First-principles data

[MACE-MPA-0 (machine-learned potential)] B₃N₂P (#8) (remark: doubtful; without LO-TO splitting): highest-frequency Γ mode without LO–TO splitting = 966 cm-1
[PET-OMat-S (machine-learned potential)] PdCoFe (#107) (remark: doubtful: it relaxed to a cell whose proportions differ from the given one's by over 8%; without LO-TO splitting): highest-frequency Γ mode without LO–TO splitting = 267 cm-1
[PET-OMAD-S (machine-learned potential)] Hf2TaC3 (C2/m) (remark: without LO-TO splitting): highest-frequency Γ mode without LO–TO splitting = 700 cm-1
[SevenNet-l3i5+D3(BJ) (machine-learned potential)] GaInS₃ (#155) (remark: without LO-TO splitting): highest-frequency Γ mode without LO–TO splitting = 342 cm-1